Calculated properties

compound, system, theory, remark, result
"3-hexyne adsorbed on hydroxylated monoclinic ZrO2(-111), with 4.5 bridging OH per nm²", "non-dissociative adsorption, θ = 0.75 nm⁻²", HSE06-D3//r2SCAN+rVV10, not checked against measurements, Ead (negative values indicate attraction to the surface) -0.95 eV
"SiHMe3 adsorbed on bare TiN(111), ending in Ti", "non-dissociative adsorption, θ = 1.08 nm⁻²", r2SCAN+rVV10, "this method missed its lab check; the slab's magnetism is unchecked; the slab's magnetism is probably much exaggerated; at best metastable, as a reacted form is lower in r2SCAN+rVV10", Ead (negative values indicate attraction to the surface) -1.02 eV
BH2N(C(CH3)(NCH3))(CH3) adsorbed on Ru(10-11), -, rev-vdW-DF2, this method missed its lab check, "adsorption energy, with more negative values meaning stronger binding -3.79 eV; ΔEf [BH3(g)/NH3(g)/CH4(g)/H2(g) reference] -0.70 eV"
"H2O adsorbate on a fluorinated α-Al2O3(0001) slab, 15.3 bridging F atoms/nm²", "non-dissociative adsorption, θ = 0.73 nm⁻²", ωB97M-V//r2SCAN+rVV10, not checked against measurements, Ead (negative values indicate attraction to the surface) -0.15 eV
AlBr2Cl on Al/Sc-terminated Al3Sc(111), -, rev-vdW-DF2, this method missed its lab check, "adsorption energy, with more negative values meaning stronger binding -2.00 eV; ΔE_form (ref. Al(s), HBr(g), HCl(g), H2(g)) -4.99 eV"
F adatom on clean Cu(100), coverage of 0.99 nm⁻², RPA@PBEsol//r2SCAN+rVV10, not checked against measurements, Ead (negative values indicate attraction to the surface) -3.55 eV
AlMe2(OiPr) adsorbed on bare NiAl(110), "coverage 1.08 per nm², intact", vdW-DF2, "the same calculation in r2SCAN+rVV10 missed its lab check; counts from the monomer, though the vapour can be largely dimers", Ead (negative values indicate attraction to the surface) -1.36 eV
BuOH adsorbed on amorphous SiO2 with 4.1 Si-CH3 per nm², "non-dissociative adsorption, θ = 0.69 nm⁻²", RPBE-D3//r2SCAN+rVV10, "not checked against measurements; one small patch, and a learned potential made the glass", Ead (negative values indicate attraction to the surface) -0.61 eV